DFT results

As in Si(001) at −1.5% strain under Sb at Δμ = −0.1 eV was studied in r2SCAN, where its surface energy equals 0.416 J/m², its clearing potential equals -1.04 eV, its mean surface stress equals -0.496 N/m, its distance to a phase boundary equals 0.94 eV and its segregation energy equals -0.809 eV.